Computed values

orthorhombic NaH2N, neutral V_H center, 32-atom simulation cell
functional: PBE+D3(BJ)
cell spin magnetic moment: 1 μB
maximum local spin moment: 0.810 μB

HfZrO4 in P-4m2, F substituting for O (next to 2 Zr), 12.5% F
functional: GGA-PBE
remark: doubtful
cell spin magnetic moment: 1 μB

Na3AlP2 in Ibam, Te_P center, dopant: Te, 6.25%
functional: DFT-LDA
remark: doubtful
cell spin magnetic moment: 0.348 μB
maximum local spin moment: 0.027 μB

InGaP2 in P3m1, neutral V_P center (next to 3 Ga and 1 In), 36-atom simulation cell
functional: revPBE
remark: doubtful
cell spin magnetic moment: 0.250 μB
maximum local spin moment: 0.018 μB

Ga3AlO6 in Cm, Zn substituting for Ga (site 2 of 3), 16.7% Zn
functional: r²SCAN
cell spin magnetic moment: 1 μB
maximum local spin moment: 0.156 μB

N-phase sodium metaniobate, N_O center, dopant: N, 8.33%
functional: GGA-PBE
cell spin magnetic moment: 1 μB
maximum local spin moment: 0.468 μB

Ga2AlAs3 in P3m1, neutral Ga-on-As antisite (next to 1 Al and 3 Ga), 54-atom cell
functional: DFT-LDA
remark: doubtful
cell spin magnetic moment: 0.240 μB
maximum local spin moment: 0.062 μB

spinel tritin tetranitride, neutral V_Sn center (6-fold site), 28-atom simulation cell
functional: WC
cell spin magnetic moment: 4 μB
maximum local spin moment: 0.676 μB

Cd3ZnS4 in P3m1, P_S center (site 1 of 4), 6.25% P-doped, at a (0001) biaxial strain of -2.4% (ordered structure's axes)
functional: revPBE
remark: doubtful: the moment doesn't fit the electron count, so bands are partly filled on this k-mesh
cell spin magnetic moment: 0.774 μB
maximum local spin moment: 0.393 μB

In2GaAlO6 in R3, neutral V_Ga center, 40-atom simulation cell
functional: GGA-PBE
cell spin magnetic moment: 2.999 μB
maximum local spin moment: 0.377 μB

CuPt-ordered In2PAs in R3m, Pb_In center (next to 1 As and 3 P), 1/14 substitution
functional: DFT-LDA
remark: doubtful
cell spin magnetic moment: 0.001 μB
maximum local spin moment: 0.000 μB

Li2TaNbO6 in R3, neutral Ta-on-Li antisite (site 1 of 2), 40-atom cell
functional: GGA-PBEsol
remark: doubtful
cell spin magnetic moment: 0.273 μB
maximum local spin moment: 0.043 μB

Hf3Ge3N8 in Imm2, C substituting for N (next to 2 Ge and 2 Hf), 1 in 16
functional: GGA-PBE
cell spin magnetic moment: 0.999 μB
maximum local spin moment: 0.283 μB

SnSi5C6 in P3m1, P substituting for Si (site 5 of 5), 1 in 15
functional: HSE
remark: doubtful
cell spin magnetic moment: 0.500 μB
maximum local spin moment: 0.035 μB

KNbO3 in Amm2, W substituting for Nb, under -1% of biaxial strain in the (100) plane, 25% W
functional: GGA-PBE
remark: doubtful
cell spin magnetic moment: 0.246 μB
maximum local spin moment: 0.072 μB

Mg2Zn3O5 in R3m, N substituting for O (site 4 of 5), 20% N
functional: RPBE
cell spin magnetic moment: 0.960 μB
maximum local spin moment: 0.673 μB

W3MoO12 in P4, neutral V_O center (site 3 of 6), 32-atom simulation cell
functional: GGA-PBEsol
remark: doubtful
cell spin magnetic moment: 0.220 μB
maximum local spin moment: 0.059 μB

B2AsSb in R3m, neutral V_As center, 28-atom simulation cell
functional: DFT-LDA
cell spin magnetic moment: 1 μB
maximum local spin moment: 0.334 μB

LaOBiTe2 in Cmme, As substituting for Te (5-fold site), 1 in 12
functional: r²SCAN+D3(BJ)-ATM
cell spin magnetic moment: 1 μB
maximum local spin moment: 0.365 μB

MgMnS3 in R-3, substitutional vanadium impurity at the Mn site, 1/6 substitution
functional: DFT-LDA
cell spin magnetic moment: 2 μB
maximum local spin moment: 2.494 μB

tetragonal spinel lithium zinc niobate, Ti_Nb center, 1/4 substitution
functional: GGA-PBEsol
cell spin magnetic moment: 0.956 μB
maximum local spin moment: 0.104 μB

Ga5AlP2As4 in Pm, Ge substituting for As (site 2 of 4), 12.5% Ge
functional: GGA-PBEsol
remark: doubtful
cell spin magnetic moment: 0.233 μB
maximum local spin moment: 0.038 μB

Cs3ZnBr5 in I4/mcm, Ga_Zn center, 1/4 substitution
functional: GGA-PBEsol
cell spin magnetic moment: 1.001 μB
maximum local spin moment: 0.316 μB

CuAu-ordered InGaSb2 in P-4m2, neutral In vacancy, 32-atom cell
functional: GGA-PBE
cell spin magnetic moment: 1.01 μB
maximum local spin moment: 0.059 μB

SiGe3C4 in P-43m, Bi_Si center, 1/4 substitution
functional: HSE
remark: doubtful
cell spin magnetic moment: 0.249 μB
maximum local spin moment: 0.031 μB

Ga3YN4 in P-43m, Cd_Y center, 1/4 substitution
functional: TASK
cell spin magnetic moment: 1 μB
maximum local spin moment: 0.082 μB

NiO in R-3m, neutral H interstitial, 28-atom cell
functional: LAK
cell spin magnetic moment: 0.998 μB
maximum local spin moment: 1.585 μB

α-quartz germanium oxide in P3_221, neutral V_Ge center, 27-atom simulation cell
functional: GGA-PBEsol
cell spin magnetic moment: 4 μB

LiMnF3 in R-3, Pb substituting for Li, 1 in 8
functional: GGA-PBEsol
remark: doubtful: the cell isn't fully relaxed
cell spin magnetic moment: 1 μB
maximum local spin moment: 4.522 μB

Ga3Al2P3As2 in Cm, Ni_Al center (next to 1 As and 3 P), 1/6 substitution
functional: GGA-PBEsol
remark: doubtful: the moment doesn't fit the electron count, so bands are partly filled on this k-mesh
cell spin magnetic moment: 1.548 μB
maximum local spin moment: 0.654 μB

InGaS3 in Cm, Ti_Ga center, dopant: Ti, 25%
functional: optB88-vdW
cell spin magnetic moment: 0.950 μB
maximum local spin moment: 0.670 μB

calcite-type ScBO3, Zn substituting for B, 1 in 8
functional: GGA-PBE
cell spin magnetic moment: 1 μB
maximum local spin moment: 0.140 μB